Calculated properties

aqueous [Ca(C3H3O4)(H2O)6]⁺, dodecahedral, singlet, ligand bound by 2 carboxyl O, protonated at carboxyl O; ligand, in any protonation state: malonate
functional: B3LYP-D4/C-PCM with 12 explicit outer waters
mean calcium–carboxyl oxygen bond length: 2.540 Å
average Ca–OH₂ bond length: 2.492 Å
H-bond count with outer waters (solute as donor): 11
count of accepted hydrogen bonds from outer-sphere water: 6